Sn3BiSbSe6 in P312
functional: LDA+SOC
remark: doubtful: it includes the strain energy of another functional's geometry
energy of mixing ΔE_mix (reference states: Sn3Sb2Se6 and Sn3Bi2Se6, both in space group P-31m): 0.959 meV/atom